Task: estimate the DD-PBE0 on HSE06 geometries result for a vacancy of Hf in monoclinic HfO2 [P21/c] (charge +1, spin 1/2, about C1 symmetry, nucleus: Hf with 7 O at 2.01 to 2.36 Å, 2.1 Å from the atom with the most spin) (remark: a lower, rearranged state exists; the state is in doubt; the isotropic part lacks core polarization).
Answer: Hf-177 isotropic HFCC -32.7 MHz and axial part (A∥ − A_iso)/2 of the ¹⁷⁷Hf hyperfine tensor 1.06 MHz